crystal; case; theory; remark; result
MgZnO2 (space group 26, Pmc2₁) with an Sb concentration of 6.6×10²⁰ cm⁻³ on Mg sites (3.12% of them); ordered alloy phase, periodic dopants in the neutral charge state, undoped r2SCAN lattice vectors, spin-orbit effects omitted; TASK on r²SCAN geometries; not checked against measurements; "rigid-band Fermi level above the CBM of the pristine host at the same electron density 0.687 eV; g(E_F) of the undoped host in the rigid-band model at equal electron concentration 1.6e+21 per eV per cm³"
reactant complex of the gas-phase abstraction Ti(CH3CH(CH3)O)4 + CH3 → Ti(CH3CH(CH3)O)3(CH3C(CH3)O) + CH4; doublet state; ωB97M-V//ωB97X-D3(BJ); not checked against measurements; enthalpy relative to the separated reactants at 298 K -6.1 kJ mol⁻¹